Computed values

orthorhombic Al6CoIr2Nb2Ti [Cmmm] was studied in DFT-LDA (remark: doubtful: it includes the strain energy of another functional's geometry), where its energy of mixing from Ti3CoIr2Al6 and Nb3CoIr2Al6 in the Cmmm structure equals -14.65 meV/atom.